Calculated properties

According to GGA-PBEsol, spinel MgNi2O4 (FM state) has a calculated band gap of 0.00 eV.

At the r2SCAN meta-GGA level, MoN3Nb2 (P-6m2, No. 187) (+3% axial strain in the [1-100] direction) shows a mean transverse strain of -0.726 %.

At the rev-vdW-DF2 level, 2H-SiC (P63mc) (started as wurtzite) shows a calculated smallest direct gap of 4.021 eV. In the lab, SiC (3C, F-43m) shows a smallest direct gap of 6.0 eV (298 K).

According to MACE-MPA-0 (machine-learned potential), Ba2TiSnO6 (Fm-3m) has a volume of 13.8 Å³ per atom.